| formula | symmetry | functional | mean nearest-neighbour (NN) separation for selenium [Å] | mean nearest-neighbour (NN) separation for tellurium [Å] |
|---|---|---|---|---|
| Cu4C4N4TeSeS2 | Cm | DFT-HSE06 | 1.819 | 2.032 |
| Li6P2Te7Se | Pm | DFT-PBEsol | 2.249 | 2.462 |
| Sn2SiTeSe2S | Cm | DFT-HSE06 | 2.248 | 2.548 |